## Cs2PdI2Cl2 (Cmmm)
r2SCAN+rVV10 shifted to the HSE06 gap results
refractive index n along [100] at λ = 589 nm: 2.40
b-axis refractive index at 589 nm: 1.95
refractive index for 589 nm light polarised parallel to the c-axis: 1.74

## KMoSbO6 (Ima2)
r2SCAN shifted to the HSE06 gap results
refractive index n along [100] at λ = 589 nm: 2.00
b-axis refractive index at 589 nm: 2.04
refractive index for 589 nm light polarised parallel to the c-axis: 1.99

## Tl2Cu(CO3)2 (thallium copper carbonate) (P2_1/c)
r2SCAN shifted to the HSE06 gap results
principal refractive index at 589 nm (axis inclined 37° to c): 1.95
b-axis refractive index at 589 nm: 1.98
RI at 589 nm (vibration direction 16° from a): 2.01

## PbPaVO5 (C2/c)
r2SCAN shifted to the HSE06 gap results
principal refractive index at 589 nm (axis inclined 32° to c): 2.29
b-axis refractive index at 589 nm: 2.38
RI at 589 nm (vibration direction 56° from a): 2.46

## Rb2AgPuCl6 (I4/m)
r2SCAN+rVV10 shifted to the HSE06 gap results
n_o(589 nm): 1.72
refractive index for 589 nm light polarised parallel to the c-axis: 1.73

## Cu2HgSiSe4 (Pmn21)
r2SCAN shifted to the HSE06 gap results
refractive index n along [100] at λ = 589 nm: 3.23
b-axis refractive index at 589 nm: 3.22
refractive index for 589 nm light polarised parallel to the c-axis: 3.25

## Ca4CeN4 (C2/m)
r2SCAN shifted to the HSE06 gap results
refractive index at 589 nm normal to the ab plane: 2.70
refractive index n along [100] at λ = 589 nm: 2.94
b-axis refractive index at 589 nm: 2.95

## Li4CoO4 (P-1)
r2SCAN+U shifted to the HSE06 gap results
RI at 589 nm (vibration direction 38° from a): 2.04
n(589 nm) at 32° from the b axis: 2.07
principal refractive index at 589 nm (axis inclined 23° to c): 2.14

## C4H17N8O4PS2 (P-1)
r2SCAN+rVV10 shifted to the HSE06 gap results
principal refractive index at 589 nm (axis inclined 22° to c): 1.67
n(589 nm) at 54° from the b axis: 1.78
RI at 589 nm (vibration direction 37° from a): 1.88

## CuMgScSe3 (Cmcm)
r2SCAN shifted to the HSE06 gap results
refractive index n along [100] at λ = 589 nm: 3.29
b-axis refractive index at 589 nm: 3.43
refractive index for 589 nm light polarised parallel to the c-axis: 3.38

## Li2MgSnS4 (I-4)
r2SCAN shifted to the HSE06 gap results
n_o(589 nm): 2.16
refractive index for 589 nm light polarised parallel to the c-axis: 2.18

## Rb2NaGaI4 (P2/m)
r2SCAN+rVV10 shifted to the HSE06 gap results
refractive index at 589 nm nearly normal to the ab plane: 1.99
b-axis refractive index at 589 nm: 2.02
RI at 589 nm (vibration direction 4° from a): 2.02

## C13H12ClNO (P-1)
r2SCAN+rVV10 shifted to the HSE06 gap results
refractive index at 589 nm nearly normal to the ac plane: 1.66
RI at 589 nm (vibration direction 13° from a): 1.81
principal refractive index at 589 nm (axis inclined 13° to c): 2.01

## Sr2CaPN (P4/mmm)
r2SCAN shifted to the HSE06 gap results
n_o(589 nm): 3.09
refractive index for 589 nm light polarised parallel to the c-axis: 2.98

## CuFe2Cl8 (C2/m)
r2SCAN+U+rVV10 shifted to the HSE06 gap results
b-axis refractive index at 589 nm: 1.86
principal refractive index at 589 nm (axis inclined 23° to c): 1.98
RI at 589 nm (vibration direction 30° from a): 2.10

## PuS2Br2 (C2/m)
r2SCAN+rVV10 shifted to the HSE06 gap results
b-axis refractive index at 589 nm: 1.64
principal refractive index at 589 nm (axis inclined 6° to c): 2.23
refractive index (589 nm, nearly ⊥ bc plane): 2.73